PrSmPt in Pnma / r²SCAN / mass per unit volume 9.92 g/cm^3 / total DOS at the Fermi energy 0.953 per eV per atom
pyrochlore holmium pyrogermanate / HSE06 (remark: 4f levels left out) / theoretical E_gap 5.26 eV
MnFeCo₂(210) slab in P4/mmm, no. 123 / r²SCAN / specific surface energy 2.66 J/m^2
Cu₂MgGeSe₄ in I4̄, no. 82 / r2SCAN+rVV10 / shear elastic modulus 25 GPa / elastic modulus (E) 66 GPa
Co₂TaSbO₆ in P2₁, no. 4 / r2SCAN+U+rVV10 / cell volume per atom 11.4 Å3/atom
CaPt₂In₇ in I4/mmm, no. 139 / r²SCAN / shear elastic modulus 33 GPa / elastic modulus (E) 86 GPa
ordered Sn₀.₂Ge₀.₈ in I4₁/a, no. 88 / r2SCAN+rVV10 / formation energy per atom 0.02 eV atom⁻¹
Ti₄C₂O(101) slab in C2/m, no. 12 / r²SCAN / specific surface energy 2.02 J/m^2
CuV₂O₆ (copper metavanadate) in Pbam, no. 55 / r2SCAN+U+rVV10 / cell volume per atom 12.5 Å3/atom
AgScHfSe₂S₂(110) slab in P4₁22, no. 91 / r²SCAN / ionization potential 5.74 eV
Ba₆AgS₅ in P3̄m1, no. 164 / PBEsol / B_0 40 GPa
Li2HoYTe4 in P3m1, (01-14) surface / r2SCAN+rVV10 / specific surface energy 0.47 J/m^2
NaMo₃O₂N₂ in P2₁/m, no. 11 / PBEsol / net spin moment 0.00 μB per atom
RbScTeS in R3̄m, no. 166 / r2SCAN+rVV10 / cell volume per atom 28.6 Å3/atom
ThZr₂(101̄1) slab in P6/mmm, no. 191 / r2SCAN+rVV10 / electron work function 3.56 eV
KSc₂₁Zr₄As₂₀Te₁₀ in C2/m, no. 12 / r²SCAN / mass per unit volume 4.80 g/cm^3 / ΔE vs. competing phases 25 meV/atom / cohesive energy (E_coh) 4.82 eV atom⁻¹ / total DOS at the Fermi energy 0.16 per eV per atom
CsNi₂₀Sn₄Te₈ in P4/mmm, no. 123 / r2SCAN+rVV10 / mass per unit volume 6.84 g/cm^3 / ΔE vs. competing phases 21 meV/atom / cohesive energy (E_coh) 4.27 eV atom⁻¹ / total DOS at the Fermi energy 0.51 per eV per atom
CaFe₂Ni₃ in P6/mmm, no. 191 / r²SCAN / shear elastic modulus 73 GPa / elastic modulus (E) 184 GPa
Mn₂GaN in P6₃/mmc, no. 194 / SCAN / largest atomic magnetic moment 2.93 Bohr magnetons / μ_0M_s 0.00 T / absolute spin polarisation at the Fermi level 0.00 % / ferromagnetic stabilization energy relative to the lowest competing magnetic order -164 meV per magnetic atom
Ca₄Ni₁₁FeO₁₆ in P1̄, no. 2, neutral vacant Ni site (VNi) / r2SCAN+U / change in net magnetic moment per vacancy 0.00 Bohr magnetons
BaGe₂O₅ (barium digermanate) in Cmce, no. 64 / HSE06 / theoretical E_g (direct) 3.96 eV / theoretical E_g^SOC 3.96 eV / mass per unit volume 6.12 g/cm^3 / ΔE vs. competing phases 59 meV/atom
ThCo₃ in P6₃/mmc, no. 194 / r²SCAN / largest atomic magnetic moment 1.18 Bohr magnetons / μ_0M_s 0.51 T / absolute spin polarisation at the Fermi level 82 % / ferromagnetic stabilization energy relative to the lowest competing magnetic order 14 meV per magnetic atom
Ta2WAu in Cmme, (001) surface / r²SCAN (remark: on (001), next to Au) / kinetic barrier to dissociative adsorption of H₂O gas with the r2SCAN meta-GGA 1.17 eV / E_a(H₂O* dissociation, r2SCAN) 1.47 eV / r²SCAN transition state energy for dissociative chemisorption of H₂O 1.17 eV / r2SCAN dissociative adsorption energy of H₂O (adjacent fragments) 0.64 eV
CaAg₅Al₇ in Imm2, no. 44 / r²SCAN / cell volume per atom 17.7 Å3/atom
Nb₄CN₂(001) slab in I4/mmm, no. 139 / PBEsol / specific surface energy 2.04 J/m^2
Li₄ZnGe₂Te₃S₄ in C2, no. 5 / derived from HSE06, and from the study of doping limits (r2SCAN+rVV10, against HSE06's band edges) / energy span from the hole-doping limit to the electron-doping limit 0.37 eV
SrHf₂ZrN₄ in P2/m, no. 10 / r²SCAN / formation energy per atom -1.68 eV atom⁻¹
Na₄Pd₂Pt₂InGa in P2/m, no. 10 / r²SCAN / formation energy per atom -0.36 eV atom⁻¹
HfTe4 in P4/mcc / r2SCAN+rVV10 / mass per unit volume 7.31 g/cm^3 / ΔE vs. competing phases 20 meV/atom / cohesive energy (E_coh) 3.92 eV atom⁻¹ / total DOS at the Fermi energy 0.20 per eV per atom
Ge7Si9 in P1 / derived from HSE06, and from the study of doping limits (r2SCAN, against HSE06's band edges) / energy span from the hole-doping limit to the electron-doping limit 3.27 eV
Ni₇Pt₄Te(001) slab in I4/mmm, no. 139, slab: large / RPBE / DFT (RPBE) adsorption energy for H* 0.02 eV
GaAl₂Sb₃ in Cc, no. 9 / r2SCAN+rVV10 / mass per unit volume 4.67 g/cm^3 / ΔE vs. competing phases 3 meV/atom / cohesive energy (E_coh) 3.36 eV atom⁻¹